DFT results

- hydroxylated anatase TiO2(001), with 4.7 terminal OH per nm², surface Ti atom (bonded to 5 O, and to F of the adsorbate; 1.7 Å below the adsorbate-free surface's top heavy atom; one of 2 alike) beside intact adsorbed SiF4, coverage 0.78 per nm²: r2SCAN ΔSCF on r2SCAN+rVV10 geometries (remark: its lab check passed, but had no case like this; the real surface's full reconstruction is left out; its calibration, in a metal, may not carry over; less sure for a transition metal in a compound) Ti 2p3/2 binding energy (referenced to the vacuum level of the adsorbate-free surface, calibrated to one measured line) 463.61 eV